Computed values

DFT-r2SCAN predicts that the (211) twin boundary in θ-CuAl<sub>2</sub> with Ru at the Cu site (1.36 solute atoms per nm²) (remark: not checked against measurements; may include another fault beside the boundary) has an energy of segregation from the same kind of site in bulk CuAl<sub>2</sub> to the most stable site (negative if bound) of -0.36 eV.